Computed values

We ran DD-PBE0 on HSE06 geometries on C on O's site next to La on Zr's site in HfZrO4 (Pc) (polar orthorhombic phase, Hf and Zr in alternate (001) planes, charge 0, spin 1/2, on the O site with 1 Hf and 2 Zr at a mean 2.11 Å, about C1 symmetry, nucleus: La with 7 O at 2.33 to 2.97 Å and 1 C at 2.53 Å, part of the defect, 2.53 Å from the atom with the most spin) and found that its atomic spin population (Voronoi partitioning) is 0.022 electrons.
We ran HSE on a Cd dopant on an Al site in Al3YN4 (Cm, No. 8) (ordered-alloy cell, site 2a, N coordination number 4, mean interatomic distance to these N atoms 1.96 Å) (remark: a further charge may be stable; not checked against measurements) and found that its highest stable charge state is 0.00 e and its lowest stable defect charge state is -1 e.
We ran HSE06//r2SCAN+rVV10 on the reaction H(g) → H(surface) on clean Si0.5Ge0.5(100)-p(2×2) with asymmetric dimers after uptake of 1.6 H/nm² (1.23 nm^2 surface supercell) (remark: r2SCAN+rVV10 missed its lab check on metals; one random arrangement of the alloy) and found that its coverage-averaged reaction energy, 0 → this coverage is -3.06 eV.
We ran HSE on a defect pair of an interstitial F atom and a Mg dopant on a Si site in 4H-SiC (P6_3mc, No. 186) (4H polytype, charge +1, spin 1, on the quasi-cubic site of Si, about Cs symmetry, nucleus: F with 1 C at 1.45 Å and 1 Mg at 1.78 Å, part of the defect, 2.53 Å from the atom with the most spin) (remark: in a test radical the isotropic part was over 25% off the all-electron value) and found that its ¹⁹F isotropic hfc constant is 40.6 MHz and its anisotropic ¹⁹F hyperfine constant b (A∥ = a + 2b) is 19.8 MHz.